Compound, Space group, Case, lab value, Theory, Remark, Result
Zn3H2Cl4, Fdd2, -, -, HSE, -, computed least direct gap 6.17 eV
AuGd2Ni, Amm2, -, -, r²SCAN, -, energy of formation -0.57 eV/atom
Mn2CrReO6, R3, -, -, r2SCAN+U, the magnetic order is undecided, net moment 0.50 μB/atom
Co2O4Ru, Imma, -, -, r²SCAN, the magnetic order is undecided, net moment 0.00 μB/atom
ZnCo2O4, I-4, -, -, r2SCAN+U, -, volume 13.1 Å³/atom
copper titanate, Cc, -, -, r2SCANh, -, computed least direct gap 2.48 eV; density 5.19 g/cm³
Cu2I6InNa, C2, -, -, r2SCAN+rVV10, -, net moment 0.00 μB/atom
SrBiSb, P21/m, -, -, r²SCAN, -, density 6.85 g/cm³; energy above competing phases 36 meV/atom; cohesive energy 2.95 eV/atom; states at Fermi level 0.13 per eV per atom
CuKMn3P3, Pmmn, -, -, r²SCAN, -, volume 18.8 Å³/atom
BeCl6CrCs2, P21/m, -, -, r2SCAN+rVV10, -, energy of formation -1.95 eV/atom
TlYP2Se6, P21, -, -, HSEsol, -, computed least direct gap 2.34 eV; computed band gap with spin-orbit coupling 2.06 eV; density 5.37 g/cm³; energy above competing phases -38 meV/atom
Cs2F6PbZn, Fm-3m, -, -, GGA-PBE, -, density 5.67 g/cm³; energy above competing phases 7 meV/atom; cohesive energy 3.75 eV/atom
MnRhTe, F-43m, -, -, GGA-PBE, -, volume 19.4 Å³/atom
rock-salt silver(I) chloride, Fm-3m, -, band gap = 3.33 eV, DD-r2SCANH with spin-orbit coupling, -, computed band gap 3.18 eV
B6Be5Ga4S20, I-4, -, -, HSEsol, -, computed least direct gap 3.37 eV; energy above competing phases 14 meV/atom
BeSO4, Pc, -, -, GGA-PBE, -, computed band gap 6.63 eV
CdCoF6Li, C2/c, -, -, r2SCAN+U, -, net moment 0.00 μB/atom
Ag4Ba2PbS5, R-3m, -, -, HSE, -, computed least direct gap 1.39 eV; density 5.98 g/cm³; energy above competing phases 42 meV/atom
CeRu3Si2, P6/mmm, no spin, -, r²SCAN, -, density 8.57 g/cm³; cohesive energy 6.06 eV/atom; states at Fermi level 0.811 per eV per atom
B4RuU, Cmmm, -, -, r²SCAN, -, largest atomic moment 1.53 μB; magnetisation 0.00 T; size of the spin polarisation at Fermi level 0.0 %; lead of parallel spins over the best other order -5 meV per magnetic atom
Mg3Nb6O11, P-3m1, -, -, r²SCAN, -, shear modulus 95 GPa; Young's modulus 246 GPa
BaF6LiMgTl, F-43m, -, -, an optimally tuned hybrid (PBE-based), -, tuned share of exact exchange at short range 57.1 %; spread of the Wannier function that it's tuned on 1.83 Å²
MnRuH3, R-3c, -, -, r²SCAN, -, density 6.71 g/cm³; cohesive energy 3.35 eV/atom; states at Fermi level 0.262 per eV per atom
LiMnVF6, P321, -, -, r2SCAN+U, -, energy of formation -3.14 eV/atom